| Crystal | Symmetry | Theory | Remark | ΔH_mix relative to GeSSe (P21/c) and GeTeSe (P21/c) [meV/atom] |
|---|---|---|---|---|
| ordered GeTe0.75S0.25Se | P1 | PET-MAD-S 1.6+D3(BJ) (machine-learned potential) | doubtful: the cell and its end members may not have kept one structure | 6.386 |
| ordered GeTe0.5S0.5Se | P21 | PBEsol+D3(BJ) | doubtful: it includes the strain energy of another functional's geometry | 12.74 |